compound & space group & method & result \\
\hline
Fe$_2$CrCl$_8$ & Cm, #8 & r2SCAN+U+rVV10 & first-neighbor distance r(Fe–Cl) 2.14 Å; first-neighbor distance r(Cr–Cl) 2.31 Å \\
TiTaNb$_4$ & C2/m, #12 & r2SCAN & C46 1.8 GPa \\
CaCo$_2$Ga & R$\bar{3}$m, #166 & r2SCAN & first-neighbor distance r(Co–Ga) 2.39 Å; first-neighbor distance r(Ca–Co) 2.74 Å \\
K$_3$Ag$_2$PdF$_9$ & P$\bar{3}$m1, #164 & r2SCAN & potassium 3p occupation number per atom 6.0; occupied K 3p band center relative to the valence band maximum -12.83 eV; silver 4d occupation number per atom 9.6; occupied Ag 4d band center relative to the valence band maximum -2.20 eV; palladium 4d occupation number per atom 7.9; occupied Pd 4d band center relative to the valence band maximum -3.80 eV \\
Sr2NiPtO6 & C2/m & r2SCAN+U & first-neighbor distance r(Pt–O) 1.95 Å; first-neighbor distance r(Ni–O) 2.02 Å; first-neighbor distance r(Sr–O) 2.49 Å \\
PdBiSb & P2$_1$3, #198 & r2SCAN & free-carrier plasma energy without interband screening 3.29 eV; lowest-energy plasmon 14.87 eV; plasmonic quality factor −ε$_1$/ε$_2$ at 633 nm 0.29; fraction of incident sunlight absorbed by an opaque specimen 33 %; T$_{vis}$ of a 10 nm film 15 %; absorptive part ε$_2$ of the interband dielectric function averaged from 800 to 2500 nm 55 \\
CuZn$_5$Ga & C2/c, #15 & r2SCAN & ω$_p$ 6.29 eV; r.m.s. Fermi speed 10.4 ×10⁵ m/s; ρ$_{0λ}$ product 13.7 ×10⁻¹⁶ Ω m²; lowest plasma frequency ω$_p$ 5.21 eV; maximum plasma frequency 7.16 eV; ρλ along the most favorable axis 11.0 ×10⁻¹⁶ Ω m² \\
Ba$_3$AgAu$_2$ & Cmmm, #65 & r2SCAN & first-neighbor distance r(Ba–Au) 3.42 Å; first-neighbor distance r(Ba–Ag) 3.47 Å \\